First-principles data

| Crystal | Space group | System | Method | Remark | Result |
|---|---|---|---|---|---|
| EuNb₂O₆ | P4/mmm, #123 | ε_[001] = -1%, uniaxial | SevenNet-0 (machine-learned potential) | - | total energy per atom referenced to zero strain 1.283 meV/atom; σ (uniaxial, tension positive) -2.940 GPa |
| MgZnO2 | Pmc21 | - | DFT-PBEsol | - | a 3.270 Å; b-axis lattice constant 5.609 Å; unit-cell edge length c 5.158 Å; ρ 4.271 g/cm³; average nearest-neighbour interatomic distance 1.967 Å; shortest center-to-vertex distance in the O coordination polyhedron 1.963 Å |
| kyanite (Al₂SiO₅) | P1̄, #2 | ε_[001] = +3%, uniaxial | DFT (r2SCAN) | doubtful | total energy per atom referenced to zero strain 7.735 meV/atom |
| Ga₄TeSe₂S | P3m1, #156 | ε_[112̄0] = +1%, uniaxial | r2SCAN+D3(BJ) | - | calculated E_g 0.69 eV |
| tin carbide (SnC) | Imm2, #44 | - | DFT (r2SCAN) | - | density of electronic states g(E) within roughly 0.2 eV on either side of the Fermi level 0.261 states/eV per atom |
| NbMnN | I41md | -1% biaxial strain in the (001) plane | DFT-PBEsol | - | density of electronic states g(E) within roughly 0.2 eV on either side of the Fermi level 0.565 states/eV per atom; largest on-site spin moment 2.023 Bohr magnetons; total energy per atom referenced to zero strain 3.472 meV/atom; mean in-plane stress σ_∥ (positive = tensile) -4.872 GPa |
| CsMnSb | P4/nmm, #129 | - | PET-OMat-S (machine-learned potential) | - | V/N 35.7 Å³/atom |
| Cd2CuGeO4 | Cm | - | DFT (r2SCAN) | - | density of electronic states g(E) within roughly 0.2 eV on either side of the Fermi level 0.264 states/eV per atom |
| beryllium chloride (BeCl₂) | Ibam, #72 | using the BeBr₂ cell parameters | HSE06@PBE | - | calculated E_g 7.62 eV |
| Sb₃GaAs₄ | R3m, #160 | using the In₃GaAs₄ cell parameters | DFT-PBE | - | density of electronic states g(E) within roughly 0.2 eV on either side of the Fermi level 0.432 states/eV per atom |
| Ba₂SrSn₃O₉ | Cmmm, #65 | - | DFT-PBEsol | doubtful | hole eff. mass (directional harmonic avg.) 0.954 mₑ |
| MgLa₂WO₆ | R3̄, #148 | biaxially strained by +3.6% in the (112̄0) plane, cell otherwise fixed | MS2 | doubtful: the gap is so narrow that the bands may be crossed or inverted | calculated smallest valence-to-conduction band gap at the same k-point 0.208 eV |